CH2CHCHCH2/Ir(111), lateral cell area: 1.03 nm² by r2SCAN+rVV10//rev-vdW-DF2 (remark: a forced packing, past saturation) -> average adsorption energy per adsorbate at a coverage of 4.8 nm⁻² (negative if bound) -1.12 eV
gaseous InMe2(NSi2H6), name: (disilylamido)dimethylindium by r2SCAN-D4//ωB97X-D3(BJ) (remark: not checked against measurements) -> IP_vert 8.63 eV, adiabatic ionization energy (AIE) 7.96 eV, adiabatic electron affinity 0.98 eV, anion vertical detachment energy 1.85 eV
NiAl in Pm-3m, cubic, point defect Pt_Al by r²SCAN (remark: not checked against measurements) -> heat of solution of platinum (references: bulk Pt and bulk Al) 0.76 eV
Si, point defect Ta_i, charge +2, spin 3/2, about Td symmetry, nucleus: Si with 4 Si at 2.35 to 2.36 Å, 5.96 Å from the atom with the most spin, mean of 12 alike by HSE06 (remark: sensitive to the k-mesh; the isotropic part lacks core polarization) -> ²⁹Si principal hyperfine coupling constant (smallest in magnitude) -1.85 MHz, ²⁹Si hyperfine parameter A_2 (principal values ordered by magnitude) -1.86 MHz, largest-magnitude principal value of the ²⁹Si hyperfine tensor -2.82 MHz